Simulation summary

formula & symmetry & case & method & median free path (heat carriers) [nm] & median speed (heat carriers) [km/s] & median lifetime (heat carriers) [ps] \\
\hline
La2MgSnO6 & P21/c & at 300 K & r²SCAN & 78 & 3.2 & 17 \\